isolated Rh adatom at an Ti-alloyed B-type step edge on Rh(111) (Ti in alternate edge sites) by transition-state theory on RPBE with PBEsol's prefactor (remark: the same calculation in r2SCAN+rVV10 missed its lab check on barriers; the adatom is metastable, as it's lower once it enters or rearranges the surface; the added element's arrangement is assumed) → rate per path of hopping on the terrace (25 °C) 1.7e+09 s⁻¹, rate per path of hopping on the terrace (100 °C) 7.4e+09 s⁻¹, rate per path of hopping on the terrace (250 °C) 3.8e+10 s⁻¹, rate per path of hopping on the terrace (400 °C) 9.4e+10 s⁻¹
single Cu adatom at a close-packed step on Cu(100) with Ru in every other edge site by transition-state theory on RPBE with PBEsol's prefactor (remark: the same calculation in r2SCAN+rVV10 missed its lab check on barriers; the added element's arrangement is assumed) → rate per path of hopping on the terrace (25 °C) 8000 s⁻¹, rate per path of hopping on the terrace (100 °C) 440000 s⁻¹, rate per path of hopping on the terrace (250 °C) 4.3e+07 s⁻¹, rate per path of hopping on the terrace (400 °C) 5.4e+08 s⁻¹